Simulation summary

[HSE06 hybrid DFT] alpha-Al2O3 (R-3c, #167), Na_Al: off-centre displacement of the Na atom at charge 0 = 0.19 Å